DFT results

PBE+D3(BJ) gives the (010) surface of GaAl2P3 in Imm2 (5.8 Å film) (remark: doubtful: it includes the strain energy of another functional's geometry) a surface energy of 1.24 J/m2.

DFT (PBE) predicts that AlGa3NAs3 in #8 has a density of 4.955 g/cm³, a mean distance to the nearest neighbour of 2.177 Å, a lattice constant a of 7.703 Å, a lattice constant b of 7.711 Å, a lattice constant c of 6.591 Å and a β of the conventional cell of 125.6 °.

MACE-MPA-0+D3(BJ) (machine-learned potential) gives ordered In0.8Ga0.2Sb0.2As0.8 in #44 a formation energy of -0.17 eV/atom.

r2SCAN meta-GGA gives a neutral Ba vacancy in BaPtZnGa in R3m (32-atom cell, from the pure elements) (remark: doubtful: it includes the strain energy of another functional's geometry) a formation energy of 2.09 eV.

DFT (PBEsol) gives Si replacing Sb in pyrargyrite Ag3SbS3 in #161 (1 in 4) (remark: doubtful: the moment doesn't fit the electron count, so bands are partly filled on this k-mesh) a net spin moment of the cell of 0.775 μB and a largest spin moment on one atom of 0.093 μB.

DFT (PBEsol) gives an atomically thin sheet of BiSbSTe2 (remark: doubtful) an ionization energy of 5.16 eV.

DFT (PBE) gives InAl3AsPSb2 in Pmm2 a mean electron effective mass of 0.09 m_e.

r2SCAN+D3(BJ) predicts that NbW2S6 in Cm has a volume of 18.3 Å³/atom.